First-principles data

film of ZrCl2(0001) on InP(110) / r2SCAN+rVV10 / work of separation 0.209 J/m² / shortest distance across 3.54 Å / interface dipole -0.188 eV
Fm-3m LiBr(100) on R-3m NaErS2(10-14) / r2SCAN+rVV10 with HSE06 band edges (remark: 4f levels left out) / valence offset (film less substrate) -1.07 eV / conduction offset (film less substrate) 1.92 eV
film of Cu3Al(001) on ZnSiAs2(110) / r2SCAN+rVV10 (remark: this method failed a lab check: work of separation) / work of separation 1.47 J/m²
Fm-3m LiBr(100) on Fddd RuAl2(001) / r2SCAN+rVV10 / work of separation 0.410 J/m² / shortest distance across 2.61 Å / interface dipole -1.05 eV
BaO(100) deposited on CsBr(110), fit 2 / r2SCAN+rVV10 with HSE06 band edges / valence offset (film less substrate) 2.08 eV / conduction offset (film less substrate) -0.257 eV
IrO2(100) contact on AlSb(110) / r2SCAN+rVV10 with HSE06 band edges (remark: this method failed a lab check: a barrier's change between two metals on one substrate) / electron barrier 1.24 eV / hole barrier 0.310 eV
Si/Sn0.0625Ge0.9375 heterostructure, (110) orientation, at the in-plane lattice constant of Si0.8375Ge0.1625 / HSE06 + spin-orbit coupling (remark: a layer has next to no gap) / electron barrier from the first layer into the second 0.0703 eV / hole barrier from the first layer into the second -1.13 eV / theoretical first layer's gap 1.08 eV / theoretical second layer's gap 0.0207 eV
rhombohedral Ga2O3(0001) deposited on MgO2H2(0001) / r2SCAN+rVV10 with HSE06 band edges / valence offset (film less substrate) 1.29 eV / conduction offset (film less substrate) -0.617 eV
TiNb3V8B8C4 (Cmmm), partner: MgO(001) / r2SCAN meta-GGA / work of adhesion to MgO(001) by r2SCAN 2.41 J/m²
Fm-3m KI(100) on Fm-3m RbI(100), fit 2 / r2SCAN+rVV10 with HSE06 band edges / valence offset (film less substrate) 0.0795 eV / conduction offset (film less substrate) 0.185 eV
film of MnAl(001) on ZnSe(100) / r2SCAN+rVV10 / shortest distance across 2.47 Å / interface dipole -2.36 eV
Zr2BeB3 (P6/mmm, no. 191) / r2SCAN meta-GGA / magnetic moment 0.00 μB per atom